Computed values

gaseous ZnEt2(NCMe), name: (acetonitrile)diethylzinc by B2GP-PLYP-D3(BJ)//ωB97X-D3(BJ) (remark: not checked against measurements; the ion is at best metastable) => anion vertical detachment energy 1.28 eV